{"formula": "SrCu3O4", "sg": "Pm-3n, #223", "xc": "r2SCAN meta-GGA", "maximum local magnetic moment [μB]": 0.51, "magnetization [T]": 0.00, "min(E_non-FM) − E_FM [meV per magnetic atom]": -50}
{"formula": "Sr3Cr2Si3O12", "sg": "Ia-3d, #230", "xc": "r²SCAN+U", "maximum local magnetic moment [μB]": 2.48, "magnetization [T]": 0.00, "min(E_non-FM) − E_FM [meV per magnetic atom]": -1}
{"formula": "WO2", "sg": "Fm-3m", "xc": "HSE06 hybrid DFT", "maximum local magnetic moment [μB]": 1.11, "magnetization [T]": 0.78, "min(E_non-FM) − E_FM [meV per magnetic atom]": 4}
{"formula": "BaThV2O6", "sg": "P21/m", "xc": "r²SCAN+U", "maximum local magnetic moment [μB]": 1.50, "magnetization [T]": 0.00, "min(E_non-FM) − E_FM [meV per magnetic atom]": -13}